{"formula": "cadmium(II) telluride", "case": "Te self-interstitial, overall spin moment 1 μB when the defect charge is +1, 0 μB when it is 0", "xc": "DFT (r2SCAN)", "remark": "such values missed their lab check", "luminescence band width at 0 K for capture of an electron by the defect with charge +1 [eV]": 0.10}
{"formula": "α-aluminum(III) oxide", "case": "Te dopant on an O site, overall spin moment 0 μB when the defect charge is +2, 1 μB when it is +1", "xc": "HISS", "remark": "such values missed their lab check", "luminescence band width at 0 K for capture of an electron by the defect with charge +2 [eV]": 0.78, "spectral width of the emission at T = 0 K (h⁺ capture, initial q = +1) [eV]": 0.70}